Calculated properties

PBEsol predicts that Cs2LiAgCl4 [P4mm] has a conduction-band effective mass of 0.38 m₀.
LDA predicts that NaLiTaNbO6 [R3, no. 146] has a conduction-band effective mass of 1.01 m₀.
PBE+D3(BJ) predicts that an atomically thin sheet of GaTeCl [Pnnm, no. 58] (2L) has a conduction-band effective mass of 0.33 m₀.
optB88-vdW gives γ-triphosphorus pentanitride [Imm2, no. 44] a conduction-band effective mass of 0.88 m₀.
PBE+U gives Li2Zn2PAs [R3m, no. 160] (remark: doubtful) a conduction-band effective mass of 0.11 m₀.
PBE+D3(BJ) predicts that MgCdCl2Br2 [Cm, no. 8] has a conduction-band effective mass of 0.38 m₀.
r2SCAN+D3(BJ) gives an atomically thin sheet of ordered InSe0.5S0.5 [Pm, no. 6] (2L) a conduction-band effective mass of 0.20 m₀.
rSCAN gives RuSeTe [Pmn2_1, no. 31] a conduction-band effective mass of 0.78 m₀.
LDA predicts that LaNbN2Cl2 [R3m, no. 160] has a conduction-band effective mass of 1.55 m₀.
optB86b-vdW gives AsPTe3 [C2/m] (remark: doubtful: the gap is so narrow that the bands may be inverted) a conduction-band effective mass of 0.11 m₀.
PBE gives Cs4H4Se3SO16 [P1, no. 1] a conduction-band effective mass of 0.87 m₀.
PBE predicts that InAlB4N6 [Cm] has a conduction-band effective mass of 1.20 m₀.